DFT results

An O atom (bonded to 1 In, 1 Ga and 2 Zn; 2.96 Å from the defect) at interstitial H (charge -1; as a hydroxyl; nearest metals Zn at 2.5 Å, In at 2.7 Å, Zn at 2.7 Å, Ga at 3.0 Å and Zn at 3.2 Å) in a-InGaZnO4 at a low density of 5.24 g/cm³ was studied in LAK on r2SCAN geometries (remark: such values missed their lab check; a learned potential made the glass; metals trap two of the electrons, and in HSE06 such forms are almost never as stable as charge +1; includes a lasting rearrangement of the glass), where its C_Q(¹⁷O) equals -2.78 MHz.